Computed values

Within r2SCAN+rVV10, HfO2:Al (12.5 cat%) in the monoclinic P21/c phase with compensating V_O on 3.12% of sites (polar-phase (001) in-plane lattice, ε_∥ = 0%, this phase in its lowest-energy epitaxial orientation, single quasirandom Hf28Al4O62 supercell) (remark: not checked against measurements) is found to have a shortest cell edge in the pseudocubic setting of 4.973 angstrom, an intermediate edge length of the pseudocubic cell of 5.169 angstrom and a longest pseudocubic lattice parameter of 5.248 angstrom.

monoclinic (P21/c) Hf0.5Zr0.5O2 with Y on 12.5% of the cation sites and compensating vacancies on 3.12% of the O sites (clamped to the polar phase's (001) plane at 0% biaxial strain, in its own lowest orientation, one quasi-random Hf14Zr14Y4O62 cell) was studied in GGA-PBEsol (remark: not checked against measurements), where its shortest cell edge in the pseudocubic setting equals 5.073 angstrom, its intermediate edge length of the pseudocubic cell equals 5.245 angstrom and its longest pseudocubic lattice parameter equals 5.314 angstrom.

m-Hf0.5Zr0.5O2 (space group P21/c) with substitutional Sc at 6.25% of cation sites and F at 3.12% of anion sites (no applied stress, one SQS realization with cell contents Hf15Zr15Sc2O62F2) was studied in r²SCAN (remark: not checked against measurements), where its shortest cell edge in the pseudocubic setting equals 5.139 angstrom, its intermediate edge length of the pseudocubic cell equals 5.192 angstrom and its longest pseudocubic lattice parameter equals 5.316 angstrom.

Within r²SCAN, m-ZrO2 (space group P21/c) with substitutional Nb at 6.25% of cation sites and N at 3.12% of anion sites (no applied stress, one SQS realization with cell contents Zr30Nb2O62N2) (remark: not checked against measurements) is found to have a shortest cell edge in the pseudocubic setting of 5.144 angstrom, an intermediate edge length of the pseudocubic cell of 5.210 angstrom and a longest pseudocubic lattice parameter of 5.334 angstrom.

Within GGA-PBEsol, antipolar orthorhombic HfO2 (space group Pbca) in which cerium substitutes for 6.25% of the cations by filling consecutive cation layers one at a time (layers normal to b of the polar phase) (fully relaxed Hf30Ce2O64 supercell) is found to have a shortest cell edge in the pseudocubic setting of 5.022 angstrom, an intermediate edge length of the pseudocubic cell of 5.070 angstrom and a longest pseudocubic lattice parameter of 5.237 angstrom.

Within GGA-PBEsol, ZrO2:Y (6.25 cat%) in the monoclinic P21/c phase with compensating V_O on 1.56% of sites (polar-phase (111) in-plane lattice, ε_∥ = +3%, this phase in its lowest-energy epitaxial orientation, single quasirandom Zr30Y2O63 supercell) (remark: not checked against measurements) is found to have a shortest cell edge in the pseudocubic setting of 5.013 angstrom, an intermediate edge length of the pseudocubic cell of 5.170 angstrom and a longest pseudocubic lattice parameter of 5.358 angstrom.

Within r²SCAN, Ba-substituted Pbca HfO2 (antipolar orthorhombic), Ba/(all cations) = 3.12%, compensating O vacancy site fraction = 1.56% (polar-phase (001) in-plane lattice, ε_∥ = -3%, this phase in its lowest-energy epitaxial orientation, single quasirandom Hf31BaO63 supercell) (remark: not checked against measurements) is found to have a shortest cell edge in the pseudocubic setting of 4.882 angstrom, an intermediate edge length of the pseudocubic cell of 5.111 angstrom and a longest pseudocubic lattice parameter of 5.302 angstrom.

Within r²SCAN, antipolar orthorhombic (Pbca) Hf0.5Zr0.5O2 where Ca occupies 3.12% of the cation sites and the O sublattice has 1.56% compensating and 1.56% uncompensated vacancies (no applied stress, one SQS realization with cell contents Zr16Hf15CaO62) (remark: not checked against measurements) is found to have a shortest cell edge in the pseudocubic setting of 5.033 angstrom, an intermediate edge length of the pseudocubic cell of 5.103 angstrom and a longest pseudocubic lattice parameter of 5.254 angstrom.

the monoclinic polymorph of ZrO2 (space group P21/c) (in-plane lattice fixed to the polar phase's (001) plane at -2% biaxial strain, most stable orientation of this phase) was studied in GGA-PBEsol (remark: not checked against measurements), where its shortest cell edge in the pseudocubic setting equals 4.950 angstrom, its intermediate edge length of the pseudocubic cell equals 5.152 angstrom and its longest pseudocubic lattice parameter equals 5.371 angstrom.

HfO2 (Pbcn, SG 60) with aluminum at 18.8% of cation sites, charge neutrality being kept by oxygen vacancies at 4.69% of oxygen sites (no applied stress, one SQS realization with cell contents Hf26Al6O61) was studied in r2SCAN+rVV10 (remark: not checked against measurements), where its shortest cell edge in the pseudocubic setting equals 4.853 angstrom, its intermediate edge length of the pseudocubic cell equals 5.124 angstrom and its longest pseudocubic lattice parameter equals 5.590 angstrom.

tetragonal (P42/nmc) ZrO2 with Y on 6.25% of the cation sites and Nb on 6.25% of the cation sites (clamped to the polar phase's (001) plane at -2% biaxial strain, in its own lowest orientation, one quasi-random Zr28Y2Nb2O64 cell) was studied in LDA (remark: not checked against measurements), where its shortest cell edge in the pseudocubic setting equals 4.923 angstrom, its intermediate edge length of the pseudocubic cell equals 5.099 angstrom and its longest pseudocubic lattice parameter equals 5.112 angstrom.

Within r2SCAN+rVV10, the tetragonal polymorph of Hf0.5Zr0.5O2 (P42/nmc) with silicon replacing 6.25% of the host cations (polar-phase (111) in-plane lattice, ε_∥ = -2%, this phase in its lowest-energy epitaxial orientation, single quasirandom Hf15Zr15Si2O64 supercell) (remark: not checked against measurements; the tetragonal cell is distorted, and is tetragonal only on average) is found to have a shortest cell edge in the pseudocubic setting of 5.047 angstrom, an intermediate edge length of the pseudocubic cell of 5.086 angstrom and a longest pseudocubic lattice parameter of 5.211 angstrom.

charge-compensated Be-doped tetragonal Hf0.5Zr0.5O2 (P42/nmc) with Be on 9.38% of cation sites and vacancies on 4.69% of O sites (no applied stress, one SQS realization with cell contents Zr15Hf14Be3O61) was studied in LDA (remark: not checked against measurements), where its shortest cell edge in the pseudocubic setting equals 4.997 angstrom, its intermediate edge length of the pseudocubic cell equals 5.008 angstrom and its longest pseudocubic lattice parameter equals 5.103 angstrom.

Within r²SCAN, monoclinic (P21/c) Hf0.5Zr0.5O2 with Ga on 6.25% of the cation sites and Ta on 6.25% of the cation sites (stress-free, one quasi-random Hf14Zr14Ga2Ta2O64 cell) (remark: not checked against measurements) is found to have a shortest cell edge in the pseudocubic setting of 5.112 angstrom, an intermediate edge length of the pseudocubic cell of 5.157 angstrom and a longest pseudocubic lattice parameter of 5.319 angstrom.

Within GGA-PBEsol, Al-doped monoclinic ZrO2 (P21/c) with 6.25% of cation sites doped, charge-compensating O vacancies on 1.56% of O sites and uncompensated O vacancies on a further 1.56% (no applied stress, one SQS realization with cell contents Zr30Al2O62) (remark: not checked against measurements) is found to have a shortest cell edge in the pseudocubic setting of 5.126 angstrom, an intermediate edge length of the pseudocubic cell of 5.172 angstrom and a longest pseudocubic lattice parameter of 5.282 angstrom.

Hf0.5Zr0.5O2:La (6.25 cat%) in the monoclinic P21/c phase with compensating V_O on 1.56% of sites (polar-phase (111) in-plane lattice, ε_∥ = +3%, this phase in its lowest-energy epitaxial orientation, single quasirandom Hf15Zr15La2O63 supercell) was studied in r2SCAN+rVV10 (remark: not checked against measurements), where its shortest cell edge in the pseudocubic setting equals 5.019 angstrom, its intermediate edge length of the pseudocubic cell equals 5.179 angstrom and its longest pseudocubic lattice parameter equals 5.362 angstrom.